Simulation summary

| crystal | symmetry | theory | median optical transition energy [eV] |
|---|---|---|---|
| CuLaBaS₃ | Cmcm | r2SCAN meta-GGA | 5.978 |